DFT results

MgSbAsO6 (space group P312) by DFT-PBE => effective hole mass mh* along the direction of largest mass 21.73 m0, DOS effective mass md* for holes 15.81 m0, vertical energy spacing from the valence band edge to the next band below 0.48 eV, minimum VB1–VB2 splitting over states near the VBM 0.00 eV
monoclinic KNbB2O6 (space group Cc) by r²SCAN+rVV10 => net magnetization 0.00 Bohr magnetons per atom
Sc4Zr4Pt7Cu (space group P4/mmm), no spin by DFT-r2SCAN => cell volume per atom 18.2 Å^3/atom
orthorhombic SrMg2Pt (space group Cmcm) by DFT-r2SCAN => cell volume per atom 24.9 Å^3/atom